Simulation summary

[r2SCAN] Sr4SiGe3 (space group Cm): mean atomic volume = 28 A^3/atom
[r2SCAN] LaCuAl4Ge2 (space group R-3m): mean atomic volume = 20 A^3/atom